DFT results

We ran DFT-PBEsol on a neutral B interstitial in Fe8Zn [I4/mmm] (27-atom cell) and found that its maximum host-atom displacement is 0.451 Å.
We ran DFT-r2SCAN on a neutral Bi interstitial in CaBi [P4/mmm] (32-atom cell) and found that its maximum host-atom displacement is 0.968 Å.
We ran DFT-r2SCAN on the neutral Na_i defect in Cs2NaNbOF5 [I4mm, No. 107] (30-atom cell) and found that its maximum host-atom displacement is 0.605 Å.
We ran r2SCAN+D3(BJ) on the neutral S_i defect in Pt4S2Se3Te3 [P1, No. 1] (24-atom cell) and found that its maximum host-atom displacement is 0.754 Å.
When the neutral Li_i defect in KAuO2 [Cmcm, No. 63] (48-atom cell) is calculated with DFT-r2SCAN, the maximum host-atom displacement is 0.439 Å.
We ran DFT-HSE06 on the neutral Ge_i defect in BaGeAs2O8 [C2/m, No. 12] (36-atom cell) and found that its maximum host-atom displacement is 1.511 Å.
When the neutral V_S defect (next to 1 Sb) in HSbS2 [P-1, No. 2] (32-atom cell) is calculated with r2SCAN+D3(BJ), the maximum host-atom displacement is 0.425 Å.
We ran DFT-r2SCAN on the neutral B_i defect in MgLa2CBi [P4/mmm, No. 123] (40-atom cell) and found that its maximum host-atom displacement is 0.082 Å.